r²SCAN run on VMnFeCo (F-43m) finished: average Bader volume of V = 10.7 Å^3, average Bader volume of Mn = 12.3 Å^3, average Bader volume of Fe = 12.8 Å^3, average Bader volume of Co = 13.4 Å^3
r²SCAN run on Nb4FeC2 (Cmcm) finished: average Bader volume of Nb = 13.7 Å^3, average Bader volume of Fe = 16.7 Å^3, average Bader volume of C = 11.7 Å^3
r²SCAN run on Zr4Os2N (Fd-3m) finished: average Bader volume of Zr = 13.6 Å^3, average Bader volume of Os = 25.9 Å^3, average Bader volume of N = 12.5 Å^3
r²SCAN run on BaVN2 (Cmce) finished: average Bader volume of Ba = 24.7 Å^3, average Bader volume of V = 8.9 Å^3, average Bader volume of N = 16.3 Å^3
r²SCAN run on Ca2NiIrZn (Imm2) finished: average Bader volume of Ca = 13.9 Å^3, average Bader volume of Ni = 20.4 Å^3, average Bader volume of Ir = 29.8 Å^3, average Bader volume of Zn = 19.3 Å^3
r²SCAN run on Ra2AuInO4 (P4/mmm) finished: average Bader volume of Ra = 27.9 Å^3, average Bader volume of Au = 31.1 Å^3, average Bader volume of In = 11.0 Å^3, average Bader volume of O = 13.7 Å^3
r²SCAN run on Sc4NiAg3 (P4/mmm) finished: average Bader volume of Sc = 11.8 Å^3, average Bader volume of Ni = 22.7 Å^3, average Bader volume of Ag = 26.8 Å^3
r2SCAN+U+rVV10 run on Tl2CoBr2F2 (C2/m) finished: average Bader volume of Tl = 28.4 Å^3, average Bader volume of Co = 10.8 Å^3, average Bader volume of Br = 32.8 Å^3, average Bader volume of F = 13.7 Å^3
r²SCAN run on Mg4Cu3 (P6/mmm) finished: average Bader volume of Mg = 7.6 Å^3, average Bader volume of Cu = 22.8 Å^3
r2SCAN+rVV10 run on Ag2MgSnSe4 (I-4) finished: average Bader volume of Ag = 23.8 Å^3, average Bader volume of Mg = 6.9 Å^3, average Bader volume of Sn = 21.4 Å^3, average Bader volume of Se = 34.9 Å^3
r2SCAN+rVV10 run on Hg3Br5F (P-1) finished: average Bader volume of Hg = 23.6 Å^3, average Bader volume of Br = 35.7 Å^3, average Bader volume of F = 16.0 Å^3
r²SCAN run on Ba3Rh4Sn4 (I-43m) finished: average Bader volume of Ba = 27.2 Å^3, average Bader volume of Rh = 22.4 Å^3, average Bader volume of Sn = 27.7 Å^3
r²SCAN run on YCoNiP2 (I-4m2) finished: average Bader volume of Y = 13.7 Å^3, average Bader volume of Co = 11.4 Å^3, average Bader volume of Ni = 11.4 Å^3, average Bader volume of P = 16.4 Å^3
r²SCAN run on Sc3Cu2Ga2 (Immm) finished: average Bader volume of Sc = 12.2 Å^3, average Bader volume of Cu = 18.5 Å^3, average Bader volume of Ga = 25.1 Å^3
r2SCAN+U run on ganomalite (Ca5Pb9MnSi9O33) finished: average Bader volume of Ca = 11.9 Å^3, average Bader volume of Pb = 26.1 Å^3, average Bader volume of Mn = 11.4 Å^3, average Bader volume of Si = 2.8 Å^3, average Bader volume of O = 15.5 Å^3
r2SCAN+U run on LiGdCu2F8 (I422) finished: average Bader volume of Li = 3.7 Å^3, average Bader volume of Gd = 13.5 Å^3, average Bader volume of Cu = 9.8 Å^3, average Bader volume of F = 13.3 Å^3
r2SCAN+rVV10 run on C12H14N2O3S3 (P-1) finished: average Bader volume of C = 8.6 Å^3, average Bader volume of H = 6.3 Å^3, average Bader volume of O = 17.3 Å^3, average Bader volume of N = 15.1 Å^3, average Bader volume of S = 18.3 Å^3
r²SCAN run on Ba2RuO5 (P4/mmm) finished: average Bader volume of Ba = 24.0 Å^3, average Bader volume of Ru = 8.9 Å^3, average Bader volume of O = 14.4 Å^3
r2SCAN+rVV10 run on Rb3BAsP (Cc) finished: average Bader volume of Rb = 30.1 Å^3, average Bader volume of B = 17.4 Å^3, average Bader volume of As = 45.9 Å^3, average Bader volume of P = 41.1 Å^3
r²SCAN run on La4Ru2Zn3 (C2/m) finished: average Bader volume of La = 28.2 Å^3, average Bader volume of Ru = 23.4 Å^3, average Bader volume of Zn = 21.1 Å^3
r2SCAN+rVV10 run on GeSb2Se4 (R-3m) finished: average Bader volume of Ge = 18.0 Å^3, average Bader volume of Sb = 22.4 Å^3, average Bader volume of Se = 29.2 Å^3
r²SCAN run on Ca4AlSn3 (I4/mcm) finished: average Bader volume of Ca = 15.9 Å^3, average Bader volume of Al = 20.0 Å^3, average Bader volume of Sn = 46.1 Å^3
r²SCAN run on NaSrNb2O6F (I-4m2) finished: average Bader volume of Na = 9.7 Å^3, average Bader volume of Sr = 15.3 Å^3, average Bader volume of Nb = 9.6 Å^3, average Bader volume of O = 16.9 Å^3, average Bader volume of F = 11.4 Å^3
r2SCAN+rVV10 run on portlandite (Ca(OH)2) finished: average Bader volume of Ca = 12.0 Å^3, average Bader volume of O = 17.7 Å^3, average Bader volume of H = 2.5 Å^3
r²SCAN run on V2Si (Pnma) finished: average Bader volume of V = 11.1 Å^3, average Bader volume of Si = 17.7 Å^3
r2SCAN+U run on RaGdMn2O5 (P4/mmm) finished: average Bader volume of Ra = 24.5 Å^3, average Bader volume of Gd = 14.0 Å^3, average Bader volume of Mn = 9.6 Å^3, average Bader volume of O = 12.8 Å^3
r2SCAN+rVV10 run on P4O3S6 (P2_1/m) finished: average Bader volume of P = 9.7 Å^3, average Bader volume of O = 14.6 Å^3, average Bader volume of S = 31.7 Å^3
r²SCAN run on VSi2 (Fddd) finished: average Bader volume of V = 9.7 Å^3, average Bader volume of Si = 13.9 Å^3
r²SCAN run on La5Rh2 (C2/c) finished: average Bader volume of La = 29.9 Å^3, average Bader volume of Rh = 31.8 Å^3
r²SCAN run on NbCrCo (Imma) finished: average Bader volume of Nb = 14.6 Å^3, average Bader volume of Cr = 12.0 Å^3, average Bader volume of Co = 13.6 Å^3
r²SCAN run on Yb5Pd2 (C2/c) finished: average Bader volume of Yb = 23.5 Å^3, average Bader volume of Pd = 36.8 Å^3
r²SCAN run on NiTi6N3 (P2_1/m) finished: average Bader volume of Ni = 20.4 Å^3, average Bader volume of Ti = 10.9 Å^3, average Bader volume of N = 11.4 Å^3